Calculations on the reaction Al(CH3COO)3* → Al vacancy + Al(CH3COO)3(g) at a top Al atom (originally bonded to 5 F) on surface site with coordination number 5 on α-AlF₃(01-12) (1.92 nm² cell) with RPBE//r²SCAN+rVV10 (remark: not checked against measurements; a state may be metastable) yield an energy cost of releasing the etch product from the surface into the gas phase of 1.32 eV.
Calculations on the reaction Sn(NH2)* + 3 F* → Sn vacancy + SnF3(NH2)(g) at a top Sn atom (originally bonded to 6 F) on SnF4(001) (1.65 nm² cell) with HSE06-D3(BJ)//r²SCAN+rVV10 (remark: not checked against measurements) yield an energy cost of releasing the etch product from the surface into the gas phase of 4.32 eV.
With rev-vdW-DF2//r²SCAN+rVV10, we obtain for the reaction Mg(CH3COO)2* → Mg vacancy + Mg(CH3COO)2(g) at a top Mg atom (originally bonded to 5 Cl) on MgCl₂(10-14) facet (1.56 nm² cell) (remark: not checked against measurements) an energy cost of releasing the etch product from the surface into the gas phase of 2.90 eV.
With rev-vdW-DF2//r²SCAN+rVV10, we obtain for the reaction La(CF3COO)3* → La vacancy + La(CF3COO)3(g) at a top La atom (originally bonded to 9 F) on LaF₃(0001) facet (1.33 nm² cell) (remark: not checked against measurements) an energy cost of releasing the etch product from the surface into the gas phase of 5.71 eV.